MS-PBEl run on Zr6FeSb2 in P31m, Hf substituting for Zr (14-fold site), 1 in 18 (remark: doubtful: it includes the strain energy of another functional's geometry) finished: substitution energy = 0.0 eV
PET-MAD-S 1.6 (machine-learned potential) run on In₄BSb₅ in Cm, no. 8, Ga substituting for In (Ga_In) (site 1 of 2), site fraction 1/12 finished: substitution energy = 0.0 eV
r²SCAN run on Si11C in P3m1, Ge substituting for C, 1 in 4 finished: substitution energy = -2.7 eV
PET-OMat-S (machine-learned potential) run on CrMn₃S₆ in R3̄, no. 148, Ti substituting for Mn (Ti_Mn) (site 2 of 2), site fraction 1/9 finished: substitution energy = -2.0 eV
GGA-PBEsol run on beta-BaV₂P₄O₁₄, Sn substituting for vanadium (Sn_V), site fraction 1/4 finished: substitution energy = 2.5 eV
r²SCAN+rVV10 run on MoMnFeGa in F4̄3m, no. 216, Sn substituting for Ga (Sn_Ga), site fraction 1/8 finished: substitution energy = 1.3 eV
r²SCAN+D3(BJ)-ATM run on Sn₃PtS₆Te₂ in Cm, no. 8, In substituting for Sn (In_Sn) (next to 4 S and 2 Te), site fraction 1/12 (remark: doubtful: it includes the strain energy of another functional's geometry) finished: substitution energy = -0.1 eV
GGA-PBEsol run on Cs2TaBrI5 in I4mm, Se substituting for Br, 1 in 4 finished: substitution energy = 0.4 eV
SevenNet-l3i5 (machine-learned potential) run on Cs2Li4AsSb in Pmm2, Pt substituting for Li (next to 1 As, 3 Li and 2 Sb), 1 in 16 finished: substitution energy = 0.2 eV
rVV10 run on SrLaIr in P3m1, no. 156, Y substituting for La (Y_La), site fraction 1/9 (remark: doubtful: it includes the strain energy of another functional's geometry) finished: substitution energy = 0.2 eV
r²SCAN+D3(BJ) run on 1T-vanadium disulfide, W substituting for vanadium (W_V), site fraction 1/9 (remark: doubtful: it includes the strain energy of another functional's geometry) finished: substitution energy = 1.5 eV
r²SCAN+rVV10 run on L12 AuCu₃ in Pm3̄m, no. 221, Li substituting for Cu (Li_Cu), site fraction 1/24 (remark: doubtful: it includes the strain energy of another functional's geometry) finished: substitution energy = -0.5 eV
r²SCAN+D3(BJ) run on Mo3Pd2N in P4132, S substituting for N, 1 in 4 finished: substitution energy = 1.0 eV
r²SCAN run on L12 PdCu3 in Pm-3m, Sb substituting for Pd, 1 in 8 finished: substitution energy = 0.6 eV
HSE run on ordered Mg₀.₆₂₅Zn₀.₃₇₅O in I4/mmm, no. 139, Al substituting for Mg (Al_Mg) (site 2 of 2), site fraction 1/10 finished: substitution energy = 1.8 eV
GGA-PBEsol run on NbMo₇ in P4/mmm, no. 123, W substituting for Mo (W_Mo) (site 1 of 4), site fraction 1/28 finished: substitution energy = 0.0 eV